DFT results

| compound | symmetry | method | remark | alloy formation enthalpy from the P$\bar{4}$m2 parent compounds La$_{2}$TiZnAs$_{2}$O$_{2}$ and La$_{2}$TiZnBi$_{2}$O$_{2}$ [meV/atom] |
|---|---|---|---|---|
| La4Ti2Zn2Bi3AsO4 | Fmm2 | HSEsol | doubtful: it includes the strain energy of another functional's geometry | 8.420 |
| orthorhombic BiZnTiLa$_{2}$AsO$_{2}$ | No. 24 | r²SCAN+D3(BJ) | doubtful: it includes the strain energy of another functional's geometry | 19.05 |